With PBEsol, we obtain for trigonal Mg2CaAs2 in P-3m1, #164 (+1.6% biaxial strain in the (0001) plane) a lowest optical phonon at the zone centre (negative if imaginary) of 108.0 cm⁻¹ and a mean electronic relative permittivity of 9.256.